DFT results

Within rVV10, a sheet of ScTeI [Pmmn] (1 layer) is found to have a hole mass (harmonic mean over directions) of 0.244 m_e.
Nb4AlC2P [P-6m2] was studied in rMS-RPBEl, where its density of states within about 0.4 eV of the Fermi level equals 0.369 states/eV per atom.
Within DFT (LDA), substitutional La on the Y site (La_Y) in tetragonal YC2 (1 of 8 replaced) (remark: doubtful: it includes the strain energy of another functional's geometry) is found to have a substitution energy of 0.6 eV.
A neutral Ge vacancy (V_Ge) in La3AgAl3Ge2 [P31m] (periodic cell with 27 atoms) was studied in DFT-r2SCAN, where its largest shift of a host atom equals 0.122 Å.
Substitutional Rh on the Ir site (Rh_Ir) in Ca4IrO6 [R-3c] (1 of 4 replaced) was studied in DFT-r2SCAN, where its substitution energy equals -0.5 eV.
Within DFT-PBEsol, the (1 1 0) surface plane of Au2GaSb [I-42d] (film thickness 11.2 Å) (remark: doubtful: the cells may differ in a second way, such as a distortion that only some of them made, so their differences needn't come from the stated change) is found to have a work function of 4.6 eV.
The (0 1 0) surface plane of Bi2SSe2 [Pnma] (film thickness 4.1 Å) was studied in HSE12, where its ionization potential equals 6.5 eV.
Within DFT-r2SCAN, the (1 1 0) surface plane of Zn3In [Cmcm] (film thickness 9.7 Å) is found to have a work function of 4.0 eV.
Within DFT-r2SCAN, Ag2GeS3 [P21/c] is found to have a mean electron effective mass of 0.22 electron masses.
Within DFT-HSE06, the (11-20) surface plane of La2Ni3Ge [P-6m2] (film thickness 6.1 Å) is found to have a computed band gap of 0.0 eV.
Substitutional B on the C site (B_C) (next to 1 Si and 3 Ti) in WTiSi3C5 [P3m1] (1 of 20 replaced) was studied in DFT-r2SCAN, where its lattice constant a equals 3.137 Å, its lattice constant c equals 13.49 Å, its mean distance from the doped site to its 4 nearest neighbours equals 2.018 Å and its change in volume per atom equals 0.788 %.
Within DFT-PBEsol, Y substituting for Ti in TiCoSi [P31m] (1 in 9) is found to have a density of states within about 0.4 eV of the Fermi level of 0.713 states/eV per atom.
A neutral Cr-on-Co antisite (Cr_Co) in MgCoCrS4 [Imma] (28-atom supercell, referenced to the pure elements) was studied in DFT-PBEsol, where its formation energy equals -0.8 eV.
Substitutional Li on the Zn site (Li_Zn) (site 1 of 3) in CdZnTe2 [P1] (1 of 6 replaced) was studied in DFT-r2SCAN, where its lattice constant a equals 4.425 Å, its lattice constant b equals 7.381 Å, its lattice constant c equals 11.89 Å, its mean distance from the doped site to its 4 nearest neighbours equals 2.702 Å and its change in volume per atom equals -0.022 %.
Sc2HfP2 [P4/mbm] was studied in DFT-PBEsol, where its bulk modulus equals 116 GPa.
Pd2CoNiGe2 [P-4m2] was studied in SevenNet-l3i5 (machine-learned potential), where its energy of mixing from PdNiGe and PdCoGe in the P4/nmm structure equals -11.27 meV/atom.
The (10-10) surface plane of Ca2Pd4InSn [P-3m1] (film thickness 3.9 Å) was studied in AM05 (remark: doubtful), where its density of states within about 0.2 eV of the Fermi level equals 0.669 states/eV per atom.
Within DFT-PBEsol, a neutral Mg vacancy (V_Mg) in MgY4AuZn2 [R-3m] (32-atom supercell, referenced to the pure elements) is found to have a formation energy of 1.1 eV.
The (1 0 1) surface plane of Ta3B2 [P4/mbm] (film thickness 5.8 Å) was studied in DFT-r2SCAN, where its work function equals 3.9 eV.
Within HSEsol+SOC, the (10-10) surface plane of RbAgF2 [R-3m] (film thickness 11.8 Å) is found to have an ionization potential of 5.0 eV.
Within DFT-PBEsol, the (11-20) surface plane of PdCu2Sn2 [P-6m2] (film thickness 6.6 Å) is found to have a surface energy of 0.8 J/m².
Substitutional Co on the Pt site (Co_Pt) (site 3 of 3) in PtS [P42/m] (12.5% Co substitution) was studied in DD-r2SCANH, where its computed widest gap near the Fermi level equals 0.578 eV, its computed gap between filled and empty levels equals 0.578 eV, its net spin moment of the cell equals 1 μB and its largest spin moment on one atom equals 1.161 μB. As measured, PtS (tetragonal, B17, P42/mmc) has a band gap of 0.64 eV (polycrystal, thermal gap, p-type).
Sc2In2Al2GaN7 [Cm] was studied in DFT-HSE06, where its mean distance from Ga to its 6 nearest neighbours equals 2.188 Å and its mean distance from Al to its 6 nearest neighbours equals 2.137 Å.
Substitutional K on the Na site (K_Na) in NaGaCl4 [P212121] (1 of 4 replaced) was studied in DFT-HSE06 (remark: doubtful: it includes the strain energy of another functional's geometry), where its substitution energy equals -0.6 eV.